Simulation summary

crystal & symmetry & system & method & calculated electronic band gap [eV] \\
\hline
Cu1 H2 Na1 S2 & Pccm & (010) plane strained biaxially by -0.5% & HSE03 & 2.78 \\
Cl1 I1 Li2 & R-3m & (10-10) plane strained biaxially by -2.4% & HSE06@PBE & 4.17 \\